DFT results

a-InGaZnO$_4$ (low density, 5.24 g/cc), In atom (neighbours O at 2.02, 2.11, 2.13, 2.15 and 2.18 Å; nearest metal In at 3.10 Å; 4.56 Å from the defect) at interstitial H (charge 0; as H on metal; nearest metals Zn at 1.7 Å, Zn at 2.3 Å, Zn at 2.9 Å, Ga at 3.1 Å and In at 3.4 Å) by LAK on r2SCAN geometries (remark: a learned potential made the glass; the isotropic part lacks core polarization; this form is never the stable one in HSE06) -> ¹¹⁵In hyperfine tensor average (A$_{xx}$ + A$_{yy}$ + A$_{zz}$)/3 13.9 MHz, ¹¹⁵In hyperfine interaction along the principal axis of weakest coupling 8.8 MHz, intermediate-magnitude principal value of the ¹¹⁵In hyperfine tensor 9.8 MHz, principal value of A(¹¹⁵In) with the largest magnitude 23.3 MHz